Calculations on Te (tellurium) (R$\bar{3}$) (under 0.5 GPa) with PET-OMAD-S (machine-learned potential) yield a lowest zone-centre optic mode frequency (negative when imaginary) of 75.81 cm⁻¹.